Simulation summary

Q: What does rev-vdW-DF2//r2SCAN+rVV10 give for Cl-covered Mo(110) at a coverage of 7.2 Cl atoms/nm², starting from the clean surface (0.84 nm² cell) (remark: r2SCAN+rVV10 missed its lab check on level shifts)?
A: The work function is 4.67 eV and the change in work function from the unmodified surface is -0.10 eV.

Q: What does PBEsol on rescaled r2SCAN geometries give for a free-standing 0.8 nm diameter [0001] nanowire of Ru (P63/mmc) (16 atoms per repeat) (remark: this method missed its lab check on elements' work functions)?
A: The work function is 4.56 eV.